GGA-PBEsol predicts that Sn2GeTe3 (space group P-3m1) (+2% uniaxial strain along [0001], other dimensions held) has a uniaxial stress, positive in tension of 1.597 GPa. AM05 gives InPS4 (space group I-4) a hole mass (harmonic mean over directions) of 0.872 m_e.